Compound  Case  Method  Remark  Result
Al on Ga's site with added F near the interface of amorphous HfO2 on amorphous InGaZnO4  1.0 Å into the amorphous InGaZnO4 from interface 1  HSE06  one site in one model; shallow levels aren't counted; the passivant doesn't stay bonded at the defect; includes a wider rearrangement of the stack  stable charge state q at EF = EV (amorphous InGaZnO4) 1 e; stable charge state at the CBM of amorphous InGaZnO4 -1 e
C on O's site with added H near the interface of amorphous SiO2 on amorphous InGaZnO4  1.7 Å into the amorphous InGaZnO4 from interface 1  HISS  one site in one model; shallow levels aren't counted; the passivant doesn't stay bonded at the defect; a nearby site is lower; a lower state of another sort isn't counted; includes a wider rearrangement of the stack; its depth differs with its charge  stable charge state q at EF = EV (amorphous InGaZnO4) 7 e; stable charge state at the CBM of amorphous InGaZnO4 -1 e
near-interfacial V_O defect with one S atom added, a-Al2O3 on a-InGaZnO4  distance from interface 2 into the amorphous Al2O3: 0.4 Å  TASK  one site in one model; shallow levels aren't counted; the defect moves or rebonds away from this site; includes a wider rearrangement of the stack; a more oxidized form may be more stable; a charge that is stable in HSE06 wasn't tried in r2SCAN; its depth differs with its charge  stable charge state q at EF = EV (amorphous InGaZnO4) 6 e